DFT results

formula & system & method & remark & ¹¹⁵In quadrupole coupling C_Q (eQV_zz/h) [MHz] \\
\hline
amorphous InGaZnO4 & In atom (bonded to 6 O; 3.95 Å from the defect) at interstitial H (charge -1; as a hydroxyl; nearest metals Zn at 2.4 Å, Zn at 2.6 Å, In at 2.8 Å, In at 2.8 Å and In at 2.9 Å) & HSE06 on r2SCAN geometries & such values missed their lab check, which had only other elements; a learned potential made the glass; it may ionize in a larger cell; metals trap two of the electrons, and in HSE06 such forms are almost never as stable as charge +1 & 254 \\